Calculated properties

RPBE run on Mo at the Σ9 (114)[1-10] symmetric tilt boundary in face-centred cubic Ir, areal solute density 0.8 atoms/nm² (remark: the same calculation in r2SCAN missed its lab check; a lower structure may exist) finished: minimum segregation energy over all sites, relative to the most stable bulk Ir site (negative if bound) = -0.33 eV